Simulation summary

β-Si₃N₄(0001) (NH₂: 6.0 nm⁻², NH: 6.0 nm⁻²), band of the antisymmetric N-H stretch of hydrogen-bonded NH2 bonded to Si (one mode per cell) at the reacting site before the step N-MoF5* + N2H4 → N-MoF4(NHNH2)* + HF (earlier: MoF6 binds at N-H and loses F as HF; one surface proton had also moved), 1.5 nm² cell by DFT-PBEsol (remark: not checked against measurements) -> infrared intensity (per cell, field normal to the surface) 18 km/mol
(2×1)-reconstructed Si(100) surface with each dimer atom capped by a single H, band of the wag of CH2 bonded to C and Si (mixed with the rock of CH3 bonded to C; one mode per cell) at the reacting site after the step Si-H* + Si(nPr)(OMe)3 → Si-Si(nPr)(OMe)2* + MeOH, 1.2 nm² cell by rev-vdW-DF2 (remark: not checked against measurements; the product may have lower forms) -> infrared intensity (per cell, field normal to the surface) 0.0 km/mol
a-SiO₂ with 4.1 surface OH sites per nm², band of the antisymmetric Si-O stretch of O bonded to two Si (one mode per cell) at the reacting site after the step O-H* + SiPh(OMe)3 → O-SiPh(OMe)2* + MeOH, 1.5 nm² cell by DFT-PBEsol (remark: not checked against measurements; one small patch, and a learned potential made the glass; the product may have lower forms) -> infrared intensity (per cell, field normal to the surface) 280 km/mol
hydroxylated (0001) surface of α-Al₂O₃ at a bridging OH coverage of 15.3 nm⁻², band of the umbrella of CH3 bonded to O (mixed with the C-C stretch of CH bonded to two C; one mode per cell) at the reacting site after the step O-H* + Hf(MeCp)2Me(OMe) → O-Hf(MeCp)2(OMe)* + CH4, 1.4 nm² cell by DFT-PBEsol (remark: not checked against measurements; the product may have lower forms) -> infrared intensity (per cell, field normal to the surface) 0.6 km/mol
AlN(10-10), with one NH2 on each top Al and one H on each top N, band of the wag of NH2 bonded to Al and Hf (mixed with the twist of NH2 bonded to Al and Hf; one mode per cell) at the reacting site after the step N-H* + HfCl4 → N-HfCl3* + HCl, 0.9 nm² cell by rev-vdW-DF2 (remark: not checked against measurements; the product may have lower forms) -> infrared intensity (per cell, field normal to the surface) 34 km/mol
Ge(100)-(2×1), with one H on each dimer atom, band of the wag of CH2 bonded to C and N (mixed with the umbrella of CH3 bonded to C; 3 modes per cell) at the reacting site after the step Ge-H* + Hf(NEtMe)4 → Ge-Hf(NEtMe)3* + HNEtMe, 1.3 nm² cell by DFT-PBEsol (remark: not checked against measurements; the product may have lower forms) -> infrared intensity (per cell, field normal to the surface) 3.7 km/mol
Ru(0001) (clean), band of the scissor of CH2 bonded to C and three Ru (one mode per cell) at the reacting site before the step Et* + H* → C2H6 (earlier: C2H6 dissociates at a bond to H), 1.0 nm² cell by rev-vdW-DF2 (remark: not checked against measurements) -> infrared intensity (per cell, field normal to the surface) 0.0 km/mol